According to PBEsol on rescaled r2SCAN geometries, a free-standing 0.66 nm thick (111) film of Rh in Fm-3m (3 atomic layers, with 8 O atoms/nm² adsorbed in an ordered layer on the top face, 300 K, current along [10-1]) (remark: not checked against measurements; functionals differ widely on its moments) has a ballistic conductance normalised to width of 12.4 G₀/nm, a ballistic conductance per unit cross-sectional area of 1.47 ×10¹⁵ S/m², a ballistic conductance per area normalized to the bulk value of 0.633, a σ/σ_bulk in the constant relaxation time approximation with τ = τ_bulk of 0.356, a majority-spin fraction of the ballistic conductance of 51 % and a ballistic conductance normalized to the clean-film value in the same crystallographic direction of 0.695.